Relaxed structures from a DFT study of these cases:
- a Ga vacancy with added 2 H near the interface of amorphous Al2O3 on amorphous InGaZnO4
- a Ga vacancy near the interface of amorphous Al2O3 on amorphous InGaZnO4

They can include metastable forms and reference structures, such as a clean host or a free molecule. Learned potentials proposed many of the starting structures, and made any amorphous part.

A periodic cell (Al52Ga19H2In20O158Zn20, charge +3, net moment 2 μB), relaxed in r2SCAN:
271
Lattice="11 0 0 0 11 0 0 0 25.6374" pbc="T T T"
O 7.581 9.496 0.221
Ga 8.294 3.739 0.308
O 0.274 9.924 0.252
In 2.579 3.936 0.506
O 5.686 7.184 0.622
Zn 6.953 0.26 0.707
Zn 3.561 0.509 0.675
Ga 5.698 5.306 1.068
O 8.973 5.306 1.092
In 10.942 6.144 1.128
In 3.575 7.51 1.1
O 1.389 7.719 1.133
In 9.408 9.091 1.05
O 5.869 3.234 1.178
O 3.845 5.373 1.344
O 9.07 2.643 1.618
Zn 10.965 2.898 1.634
O 3.115 2.17 1.661
O 3.314 9.842 1.678
O 0.418 0.981 1.758
Zn 1.442 9.626 1.856
O 0.922 4.475 2.148
O 5.8 0.272 2.371
O 9.595 7.527 2.519
O 8.767 10.606 2.47
Ga 5.727 2.103 2.554
O 6.395 5.567 2.868
Zn 8.438 5.783 2.942
Ga 10.342 0.321 3.073
O 4.304 7.7 3.1
Ga 2.804 1.986 3.443
Zn 8.774 2.881 3.492
O 0.347 9.726 3.491
In 4.23 9.888 3.571
O 1.02 6.731 3.69
O 7.09 2.097 3.83
O 4.554 2.696 3.896
Zn 4.961 4.697 3.913
Ga 1.314 4.894 3.92
Ga 10.673 7.968 3.951
In 7.351 10.911 4.127
Zn 2.844 7.125 4.231
O 1.609 3.023 4.333
O 9.324 4.521 4.285
In 6.024 7.327 4.309
O 2.878 0.404 4.368
O 10.06 1.458 4.498
O 3.191 5.201 4.542
O 6.002 9.389 4.514
O 7.896 6.883 5.066
O 2.926 8.822 5.113
Zn 1.5 10.098 5.053
Ga 5.732 2.415 5.443
O 6.182 4.226 5.535
Zn 10.995 3.005 5.551
O 8.68 10.069 5.557
O 10.589 8.128 5.745
O 0.789 4.902 5.839
O 6.57 0.896 5.95
In 8.289 4.993 6.013
In 2.694 3.976 6.25
O 5.056 6.841 6.168
In 9.766 0.545 6.486
O 4.136 2.379 6.57
In 8.631 8.221 6.622
Zn 0.319 6.558 6.673
Zn 2.733 0.885 6.824
O 0.792 10.692 6.776
O 9.629 2.689 7.005
In 3.759 8.221 6.957
O 1.423 2.464 7.066
Zn 5.605 5.297 7.188
O 4.166 10.363 7.208
O 9.455 6.273 7.399
O 1.732 7.653 7.541
In 6.394 10.741 7.613
O 3.873 4.583 7.936
O 7.322 4.578 7.916
Ga 0.846 9.208 7.933
O 7.066 8.782 7.951
O 8.414 0.452 8.138
Ga 4.349 2.625 8.479
In 8.011 2.603 8.497
O 6.036 1.877 8.63
In 0.194 3.011 8.679
O 10.132 9.022 8.654
O 3.236 1.148 8.993
O 4.247 8.355 9.043
Zn 8.703 5.521 9.05
Ga 3.889 10.317 9.065
O 1.983 9.754 9.366
O 10.883 1.157 9.584
O 9.437 3.777 9.646
Ga 3.71 5.183 9.713
O 5.437 6.032 9.737
In 6.234 8.116 9.831
O 1.661 3.814 9.948
O 5.592 10.445 9.874
Zn 1.598 0.543 10.007
In 9.296 10.944 9.964
H 6.053 5.401 10.132
O 8.104 7.07 10.144
Ga 9.778 7.946 10.11
O 4.34 3.444 10.235
Zn 2.759 8.13 10.319
Zn 6.066 1.304 10.533
O 2.534 6.303 10.512
O 8.009 1.519 10.587
O 10.483 6.531 10.981
Ga 2.831 2.908 11.181
O 9.689 9.417 11.304
In 1.013 5.215 11.528
O 2.146 1.302 11.68
In 9.183 2.78 11.717
O 3.256 9.371 11.792
O 6.069 8.515 11.929
Zn 8.738 6.283 12.025
Zn 5.088 10.191 12.068
O 5.179 1.142 12.22
O 10.982 3.497 12.329
O 8.177 4.531 12.383
O 2.766 4.177 12.493
O 4.735 6.241 12.545
O 10.117 0.944 12.8
O 3.861 6.975 12.941
Ga 0.891 1.388 13.004
Ga 9.813 9.118 13.128
Ga 2.081 9.444 13.094
O 8.485 7.781 13.315
O 0.609 8.364 13.349
Ga 5.969 1.925 13.64
O 0.445 5.64 13.583
Ga 6.749 8.405 13.646
O 7.807 2.161 13.731
O 5.844 3.772 13.903
Zn 3.976 4.191 13.883
Al 7.743 4.038 14.021
O 1.624 10.904 14.018
Al 0.078 4.004 14.119
O 6.186 10.117 14.115
O 1.049 2.536 14.367
Al 0.64 7.03 14.558
H 4.195 9.62 14.622
O 9.599 9.966 14.718
In 9.347 1.087 14.823
O 9.443 3.746 14.866
O 3.349 9.174 14.86
O 7.514 5.581 14.976
O 5.752 7.593 15.207
O 5.359 1.421 15.372
O 4.179 5.708 15.359
O 2.118 6.859 15.456
Al 3.832 7.474 15.53
O 3.191 3.464 15.718
O 10.313 7.25 15.66
Al 2.062 10.502 15.726
Al 6.261 10.915 15.684
Al 5.906 5.69 15.788
O 0.763 4.337 15.998
Al 8.722 6.49 15.989
Al 1.434 2.557 16.1
Al 2.462 5.117 16.07
O 7.875 0.329 16.24
Al 9.922 8.974 16.2
O 2.368 1.084 16.324
O 8.248 8.218 16.347
O 0.641 9.614 16.33
Al 4.678 2.741 16.418
O 10.604 1.907 16.501
Al 9.773 3.554 16.702
O 5.824 4.088 16.696
O 5.553 9.716 16.765
Al 6.597 8.214 16.93
O 8.94 5.154 17.161
O 8.098 2.809 17.278
O 3.955 7.685 17.339
O 6.645 6.387 17.355
O 2.829 10.147 17.544
Al 7.304 4.345 17.631
Al 7.92 1.151 17.81
O 2.52 5.287 17.819
Al 4.285 9.327 17.919
O 4.348 2.007 17.954
O 1.602 2.657 18.032
Al 1.079 9.601 18.062
Al 2.696 1.128 18.167
Al 2.769 6.894 18.443
O 10.21 9.125 18.406
O 10.355 3.541 18.488
O 6.493 0.514 18.634
Al 10.928 1.81 18.62
O 1.419 7.98 18.584
O 9.377 0.811 18.738
Al 1.174 4.348 18.662
O 6.759 8.51 18.703
O 0.977 0.238 18.764
O 0.134 5.783 18.847
Al 9.479 5.079 19.224
Al 7.223 6.791 19.157
O 7.505 4.773 19.328
O 8.968 6.876 19.311
Al 10.719 7.458 19.261
Al 5.167 1.523 19.495
Al 9.504 10.289 19.62
O 4.578 9.341 19.668
Al 6.412 9.962 19.831
O 3.398 0.875 19.863
O 3.496 6.737 20.014
O 0.501 1.927 20.4
O 1.891 4.277 20.351
O 5.978 6.394 20.359
O 6.042 2.811 20.454
O 8.036 10.175 20.504
Al 1.015 0.211 20.697
Al 6.179 4.629 20.814
Al 4.889 7.754 20.824
O 2.099 9.773 20.817
O 5.61 0.359 20.889
O 9.804 4.736 20.937
O 0.145 7.493 20.981
O 10.502 10.343 21.023
Al 3.79 10.471 20.982
Al 2.973 5.473 21.125
Al 1.306 3.01 21.479
O 6.249 8.791 21.459
O 4.404 4.557 21.645
Al 6.64 1.672 21.837
Al 0.079 5.807 21.83
Al 1.689 8.2 21.783
O 3.634 8.308 22.027
O 8.302 2.354 22.25
O 1.844 6.308 22.188
Al 7.631 9.635 22.151
O 7.219 4.865 22.307
Al 8.908 4.214 22.4
O 1.017 0.493 22.5
O 2.702 2.468 22.492
O 0.44 3.983 22.635
O 3.89 10.966 22.767
Al 4.16 3.359 22.931
Al 10.635 10.257 22.851
O 7.021 0.117 23.014
O 9.102 9.092 22.978
O 5.628 2.393 23.134
O 9.796 5.958 23.085
Al 2.476 0.867 23.311
O 0.8 8.888 23.272
O 5.048 6.478 23.517
Al 6.591 5.778 23.706
Al 4.159 7.941 23.658
Al 9.288 7.476 23.765
Al 5.377 10.86 23.755
Al 8.731 1.733 23.875
O 10.031 0.543 24.172
O 9.335 3.552 24.214
O 7.59 7.186 24.195
Al 0.122 3.934 24.338
O 5.379 9.15 24.252
O 4.067 3.473 24.694
O 2.848 8.074 24.791
O 2.154 0.523 24.965
Al 5.729 2.656 25.029
Al 1.058 8.414 25.016
O 6.686 4.618 25.088
O 7.52 1.966 25.179
O 1.019 5.157 25.201
O 10.281 7.676 25.223
Al 6.567 8.24 25.206
O 5.215 0.822 25.252
O 0.611 2.581 25.356
Al 0.455 0.748 25.513

A periodic cell (Al52Ga19H2In20O158Zn20, charge +3, net moment 2 μB), relaxed in r2SCAN:
271
Lattice="11 0 0 0 11 0 0 0 25.6374" pbc="T T T"
O 7.561 9.504 0.217
O 0.267 9.926 0.247
Ga 8.293 3.728 0.307
In 2.569 3.925 0.524
O 5.688 7.191 0.644
Zn 6.939 0.268 0.715
Zn 3.559 0.513 0.693
In 9.393 9.1 1.024
Ga 5.692 5.302 1.054
O 8.98 5.28 1.115
In 10.94 6.143 1.128
In 3.57 7.504 1.089
O 1.387 7.722 1.133
O 5.847 3.233 1.186
O 3.84 5.367 1.357
O 9.063 2.614 1.611
Zn 10.953 2.895 1.638
O 3.132 2.159 1.72
O 3.284 9.889 1.744
O 0.42 0.978 1.764
Zn 1.42 9.625 1.854
O 0.927 4.461 2.143
O 5.78 0.289 2.374
O 9.583 7.534 2.48
O 8.752 10.607 2.461
Ga 5.663 2.112 2.564
O 6.382 5.556 2.85
Zn 8.442 5.777 2.954
Ga 10.328 0.315 3.064
O 4.28 7.709 3.079
Ga 2.774 1.97 3.495
Zn 8.749 2.862 3.473
O 0.327 9.72 3.493
In 4.183 9.879 3.634
O 0.978 6.706 3.669
O 7.054 2.115 3.839
Zn 4.914 4.714 3.876
Ga 1.285 4.873 3.926
Ga 10.641 7.954 3.923
O 4.52 2.692 3.951
In 7.321 10.936 4.103
Zn 2.814 7.104 4.17
In 6.061 7.348 4.202
O 1.562 3.012 4.344
O 9.346 4.471 4.288
O 2.849 0.427 4.525
O 10.031 1.431 4.501
O 3.157 5.194 4.543
O 6 9.398 4.471
O 7.95 6.858 4.946
O 2.881 8.767 5.115
Zn 1.431 10.003 5.096
Ga 5.744 2.457 5.448
Zn 10.963 3.004 5.54
O 6.191 4.261 5.475
O 8.605 10.07 5.562
O 10.57 8.135 5.717
O 0.744 4.903 5.846
O 6.48 0.89 5.95
In 8.279 4.985 5.983
O 5.183 6.938 6.074
In 2.656 4.056 6.326
In 9.764 0.505 6.472
In 8.599 8.189 6.56
Zn 2.75 0.863 6.69
O 4.184 2.55 6.694
Zn 0.281 6.565 6.669
O 0.768 10.668 6.802
In 3.71 8.062 6.949
O 9.643 2.657 7.012
O 1.478 2.457 7.085
Zn 5.596 5.337 7.071
O 4.123 10.273 7.162
O 9.405 6.263 7.377
O 1.671 7.639 7.574
In 6.424 10.649 7.56
O 3.692 5.291 7.691
O 7.271 4.538 7.875
O 7.08 8.702 7.923
Ga 0.842 9.214 7.992
O 8.428 0.432 8.119
Ga 4.403 2.361 8.529
In 8.004 2.575 8.506
O 6.092 1.757 8.706
In 0.159 2.959 8.655
O 10.108 9.035 8.654
O 3.253 1.01 9.024
Zn 8.635 5.496 9.024
Ga 3.887 10.203 9.007
O 4.194 8.237 9.059
O 1.969 9.695 9.443
Ga 3.776 5.303 9.483
O 10.963 1.114 9.583
O 9.404 3.762 9.646
O 5.64 10.319 9.719
O 5.473 6.036 9.837
O 1.534 3.936 9.913
In 6.232 8.144 9.856
In 9.358 10.925 9.93
O 4.188 3.527 9.962
Zn 1.659 0.49 10.117
O 8.07 7.048 10.139
Ga 9.708 7.965 10.092
H 6.038 5.393 10.282
Zn 2.821 8.191 10.478
Zn 6.169 1.022 10.572
O 8.052 1.45 10.585
O 2.685 6.27 10.705
O 10.446 6.575 10.956
Ga 2.76 3.058 11.095
O 9.658 9.409 11.301
In 0.761 5.15 11.495
H 2.996 5.78 11.54
O 2.161 1.461 11.684
In 9.115 2.72 11.791
O 3.268 9.395 11.9
Zn 8.658 6.299 12.022
O 6.12 8.578 11.953
O 5.2 1.103 12.205
O 10.915 3.468 12.357
O 2.868 4.397 12.36
O 8.145 4.534 12.374
Zn 5.05 10.158 12.381
O 5.158 6.161 12.645
O 10.124 0.945 12.816
O 4.258 6.942 12.855
Ga 0.908 1.367 13.034
Ga 9.851 9.1 13.119
O 8.512 7.763 13.319
O 0.611 8.329 13.338
Ga 2.165 9.37 13.299
Ga 5.968 1.916 13.628
O 0.423 5.618 13.563
O 7.81 2.174 13.709
Ga 6.803 8.431 13.689
O 5.817 3.754 13.867
Zn 3.946 4.219 13.904
Al 7.712 4.058 14.026
O 1.566 10.914 14.015
O 6.353 10.185 14.086
Al 0.054 4 14.155
O 1.119 2.593 14.331
Al 0.62 7.008 14.553
O 9.585 9.94 14.704
In 9.322 1.041 14.828
O 9.413 3.775 14.869
O 3.166 9.145 14.908
O 7.484 5.595 14.98
O 5.776 7.641 15.224
O 4.169 5.77 15.326
O 5.359 1.434 15.359
O 2.072 6.802 15.466
Al 3.764 7.563 15.515
O 3.199 3.487 15.699
O 10.299 7.238 15.657
Al 2.099 10.458 15.715
Al 6.235 10.915 15.677
Al 5.879 5.753 15.803
O 0.744 4.323 16.007
Al 8.707 6.494 15.995
Al 1.416 2.537 16.089
Al 2.451 5.122 16.076
Al 9.927 8.969 16.19
O 7.854 0.334 16.25
O 2.361 1.072 16.311
Al 4.68 2.753 16.408
O 8.254 8.225 16.364
O 0.611 9.646 16.354
O 10.584 1.91 16.451
Al 9.752 3.55 16.701
O 5.805 4.12 16.679
O 5.552 9.738 16.784
Al 6.597 8.241 16.936
O 8.925 5.157 17.166
O 8.074 2.818 17.277
O 3.936 7.699 17.337
O 6.638 6.407 17.369
Al 7.283 4.36 17.626
O 2.816 10.171 17.594
Al 7.908 1.159 17.814
O 2.516 5.282 17.825
O 4.343 2.018 17.944
Al 4.272 9.336 17.918
O 1.585 2.647 18.025
Al 1.061 9.612 18.073
Al 2.69 1.116 18.152
Al 2.756 6.9 18.433
O 10.202 9.125 18.444
O 10.341 3.534 18.484
Al 10.924 1.812 18.648
O 1.406 7.983 18.585
O 6.487 0.531 18.65
O 9.369 0.822 18.741
Al 1.166 4.346 18.657
O 6.76 8.525 18.715
O 0.956 0.243 18.789
O 0.125 5.78 18.853
Al 9.467 5.078 19.221
Al 7.217 6.805 19.162
O 7.487 4.777 19.329
O 8.96 6.872 19.321
Al 10.709 7.461 19.265
Al 5.155 1.54 19.493
Al 9.498 10.299 19.631
O 4.574 9.354 19.673
Al 6.407 9.979 19.833
O 3.39 0.897 19.863
O 3.489 6.744 20.004
O 1.889 4.277 20.349
O 0.491 1.934 20.42
O 5.972 6.408 20.369
O 6.025 2.825 20.462
O 8.028 10.193 20.515
Al 1.008 0.216 20.71
Al 6.172 4.641 20.814
Al 4.878 7.772 20.811
O 2.1 9.783 20.832
O 5.597 0.373 20.897
O 9.796 4.731 20.936
O 0.136 7.496 20.988
O 10.491 10.355 21.041
Al 3.787 10.497 20.975
Al 2.966 5.482 21.117
Al 1.308 3.019 21.484
O 6.237 8.804 21.47
O 4.396 4.575 21.658
Al 6.624 1.685 21.84
Al 0.07 5.808 21.826
Al 1.685 8.2 21.782
O 3.626 8.283 22.032
O 1.834 6.305 22.186
Al 7.623 9.645 22.156
O 8.29 2.36 22.254
O 7.212 4.87 22.311
Al 8.901 4.214 22.4
O 1.013 0.495 22.518
O 2.699 2.473 22.502
O 0.434 3.986 22.639
O 3.884 10.965 22.771
Al 4.15 3.375 22.941
Al 10.63 10.259 22.859
O 7.015 0.128 23.025
O 9.092 9.096 22.988
O 5.619 2.406 23.143
O 9.788 5.955 23.084
Al 2.475 0.871 23.32
O 0.794 8.887 23.274
O 5.04 6.468 23.577
Al 6.591 5.775 23.713
Al 4.154 7.936 23.66
Al 9.283 7.476 23.76
Al 5.369 10.857 23.758
Al 8.714 1.727 23.875
O 10.022 0.547 24.183
O 9.332 3.548 24.221
O 7.589 7.183 24.204
Al 0.118 3.937 24.34
O 5.369 9.148 24.255
O 4.053 3.471 24.71
O 2.846 8.089 24.798
O 2.157 0.532 24.98
Al 5.716 2.651 25.035
Al 1.051 8.414 25.013
O 6.688 4.616 25.099
O 7.507 1.969 25.183
O 1.017 5.16 25.204
O 10.278 7.674 25.219
Al 6.556 8.237 25.205
O 5.203 0.821 25.255
O 0.615 2.586 25.365
Al 0.452 0.752 25.513

A periodic cell (Al52Ga19H2In20O158Zn20, charge +4, net moment 1 μB), relaxed in r2SCAN:
271
Lattice="11 0 0 0 11 0 0 0 25.6374" pbc="T T T"
Ga 8.26 3.725 0.101
O 7.566 9.479 0.203
O 0.267 9.906 0.23
In 2.59 3.943 0.517
O 5.712 7.193 0.65
Zn 3.511 0.531 0.696
Zn 6.817 0.142 0.776
In 9.399 9.096 1.016
Ga 5.689 5.305 1.066
In 3.599 7.533 1.08
O 1.417 7.729 1.124
O 5.804 3.223 1.173
O 8.998 5.177 1.186
In 0.007 6.148 1.175
O 3.841 5.39 1.341
Zn 0.048 2.876 1.609
O 9.096 2.969 1.632
O 0.27 0.966 1.707
O 3.043 2.166 1.719
O 3.282 9.9 1.745
Zn 1.421 9.623 1.839
O 0.936 4.458 2.163
O 5.735 0.294 2.416
O 8.718 10.614 2.448
O 9.584 7.5 2.463
Ga 5.711 2.126 2.577
O 6.386 5.551 2.855
Zn 8.423 5.798 3.041
Ga 10.305 0.275 3.091
O 4.29 7.72 3.076
Ga 2.797 1.98 3.517
O 0.322 9.704 3.478
Zn 8.797 2.867 3.56
O 0.979 6.697 3.631
In 4.172 9.887 3.649
O 7.108 2.098 3.813
O 4.547 2.69 3.947
Zn 4.934 4.723 3.917
Ga 1.289 4.867 3.949
Ga 10.639 7.934 3.921
In 7.319 10.931 4.131
Zn 2.819 7.099 4.153
In 6.056 7.36 4.221
O 9.357 4.509 4.306
O 1.571 3.011 4.358
O 2.841 0.425 4.524
O 10.038 1.443 4.489
O 3.164 5.194 4.546
O 5.991 9.404 4.494
O 7.95 6.861 4.951
O 2.873 8.755 5.109
Zn 1.427 9.991 5.1
Ga 5.727 2.459 5.482
O 6.208 4.251 5.489
O 8.648 10.075 5.543
Zn 0.017 2.982 5.594
O 10.575 8.123 5.707
O 6.487 0.897 5.95
O 0.755 4.915 5.854
In 8.299 4.987 6.02
O 5.17 6.92 6.071
In 2.666 4.079 6.352
In 9.765 0.518 6.496
In 8.614 8.203 6.578
Zn 2.725 0.857 6.732
O 4.177 2.558 6.701
Zn 0.284 6.569 6.692
O 0.772 10.674 6.798
O 9.637 2.668 7.008
In 3.709 8.059 6.953
O 1.472 2.477 7.098
Zn 5.612 5.344 7.097
O 4.119 10.267 7.159
O 9.412 6.273 7.392
O 1.67 7.651 7.575
In 6.409 10.659 7.573
O 3.703 5.301 7.709
O 7.278 4.548 7.893
O 7.07 8.707 7.909
Ga 0.841 9.223 8.005
O 8.418 0.434 8.125
Ga 4.396 2.365 8.542
In 8.001 2.58 8.523
O 10.099 9.034 8.64
O 6.086 1.76 8.701
In 0.157 2.969 8.682
O 3.235 1.008 8.993
Ga 3.88 10.199 9.007
Zn 8.647 5.505 9.053
O 4.193 8.236 9.06
O 1.969 9.697 9.449
O 10.966 1.092 9.537
Ga 3.779 5.306 9.504
O 9.404 3.763 9.652
O 5.634 10.326 9.711
O 5.479 6.036 9.84
O 1.539 3.946 9.92
In 6.229 8.15 9.859
In 9.352 10.935 9.945
O 4.186 3.526 9.974
Zn 1.656 0.49 10.124
O 8.066 7.065 10.139
Ga 9.709 7.974 10.093
H 6.041 5.404 10.303
Zn 2.827 8.191 10.489
Zn 6.164 1.024 10.578
O 8.047 1.463 10.584
O 2.687 6.275 10.718
O 10.434 6.561 10.928
Ga 2.756 3.067 11.112
O 9.676 9.415 11.3
In 0.758 5.159 11.504
H 2.991 5.782 11.557
O 2.154 1.466 11.68
In 9.104 2.724 11.811
O 3.269 9.407 11.897
Zn 8.657 6.309 12.029
O 6.12 8.59 11.951
O 5.193 1.111 12.204
O 10.914 3.468 12.356
O 2.865 4.409 12.37
O 8.142 4.544 12.378
Zn 5.045 10.164 12.396
O 5.173 6.16 12.645
O 10.118 0.943 12.81
O 4.275 6.944 12.851
Ga 0.902 1.368 13.035
Ga 9.856 9.111 13.124
O 8.516 7.776 13.316
O 0.611 8.329 13.334
Ga 2.164 9.37 13.296
Ga 5.966 1.923 13.626
O 0.41 5.623 13.566
O 7.81 2.178 13.705
Ga 6.805 8.438 13.688
O 5.819 3.76 13.87
Zn 3.952 4.231 13.908
Al 7.71 4.066 14.03
O 1.564 10.915 14.008
O 6.351 10.192 14.083
Al 0.051 4.002 14.157
O 1.113 2.593 14.331
Al 0.619 7.013 14.555
O 9.589 9.947 14.712
In 9.321 1.045 14.831
O 9.411 3.771 14.872
O 3.17 9.151 14.902
O 7.487 5.602 14.984
O 5.779 7.65 15.225
O 4.172 5.776 15.326
O 5.357 1.441 15.355
O 2.075 6.805 15.463
Al 3.767 7.569 15.512
O 3.198 3.491 15.696
O 10.303 7.243 15.664
Al 2.101 10.462 15.705
Al 6.232 10.922 15.672
Al 5.881 5.762 15.805
O 0.742 4.323 16.012
Al 8.71 6.499 16
Al 1.419 2.538 16.087
Al 2.451 5.125 16.073
Al 9.932 8.974 16.2
O 7.848 0.34 16.251
O 2.362 1.072 16.306
O 0.621 9.647 16.347
Al 4.68 2.76 16.403
O 8.256 8.229 16.366
O 10.585 1.909 16.457
Al 9.754 3.553 16.703
O 5.805 4.127 16.681
O 5.558 9.748 16.788
Al 6.6 8.25 16.934
O 8.926 5.159 17.17
O 8.073 2.821 17.284
O 3.943 7.706 17.336
O 6.64 6.416 17.373
Al 7.284 4.364 17.624
O 2.823 10.178 17.599
Al 7.908 1.162 17.813
O 2.522 5.282 17.822
O 4.342 2.017 17.936
Al 4.278 9.343 17.917
O 1.589 2.642 18.026
Al 2.693 1.11 18.145
Al 1.071 9.611 18.063
Al 2.764 6.9 18.427
O 10.202 9.119 18.42
O 10.344 3.53 18.484
Al 10.925 1.809 18.638
Al 1.173 4.342 18.648
O 1.411 7.981 18.575
O 6.489 0.536 18.666
O 9.367 0.817 18.739
O 6.767 8.535 18.719
O 0.956 0.239 18.789
O 0.129 5.772 18.858
Al 9.471 5.071 19.226
Al 7.228 6.813 19.154
Al 10.717 7.456 19.249
O 7.481 4.784 19.329
O 8.968 6.87 19.325
Al 5.146 1.538 19.479
Al 9.501 10.287 19.613
O 4.59 9.369 19.678
Al 6.417 9.991 19.832
O 3.415 0.882 19.861
O 3.504 6.746 19.998
O 1.903 4.276 20.34
O 0.491 1.928 20.422
O 5.997 2.855 20.431
O 5.989 6.43 20.377
O 8.039 10.183 20.517
Al 0.996 0.211 20.706
Al 6.176 4.666 20.794
Al 4.884 7.783 20.802
O 2.094 9.782 20.828
O 5.637 0.395 20.934
O 9.794 4.699 20.938
O 0.153 7.494 20.966
O 10.491 10.333 21.026
Al 3.775 10.479 20.98
Al 2.976 5.481 21.108
Al 1.31 3.024 21.472
O 6.231 8.824 21.492
O 4.405 4.579 21.672
Al 6.597 1.755 21.77
Al 0.082 5.804 21.805
Al 1.687 8.187 21.764
O 3.632 8.306 22.017
Al 7.648 9.614 22.144
O 1.852 6.311 22.176
O 8.258 2.324 22.263
O 7.207 4.845 22.302
Al 8.901 4.179 22.405
O 0.999 0.467 22.524
O 2.697 2.45 22.484
O 0.47 4.005 22.634
Al 10.637 10.216 22.835
O 3.884 10.96 22.774
Al 4.143 3.353 22.925
O 9.82 5.993 23.045
O 9.103 9.067 22.977
O 7.12 0.119 23.109
O 5.602 2.348 23.143
Al 2.462 0.86 23.314
O 0.792 8.853 23.269
O 5.06 6.505 23.577
Al 4.161 7.964 23.642
Al 6.593 5.777 23.684
Al 5.378 10.874 23.741
Al 8.472 1.371 23.776
Al 9.309 7.465 23.759
O 9.96 0.461 24.151
O 9.32 3.697 24.185
O 7.614 7.156 24.208
O 5.39 9.165 24.241
Al 0.101 3.948 24.323
O 4.048 3.448 24.695
O 2.864 8.11 24.793
O 2.126 0.536 24.975
Al 5.684 2.619 25.047
Al 1.063 8.4 25.005
O 6.666 4.63 25.089
O 7.514 1.963 25.187
O 1.02 5.137 25.229
O 10.279 7.636 25.247
Al 6.561 8.214 25.175
O 5.199 0.797 25.27
O 0.538 2.559 25.32
Al 0.393 0.733 25.458
